Simulation summary

[r2SCAN+rVV10] TiO(SeO3) in P2_12_12_1: lowest optical phonon frequency ω_opt(Γ) = 76 cm-1, frequency of the highest optical mode at the Γ point (LO–TO splitting included) = 881 cm-1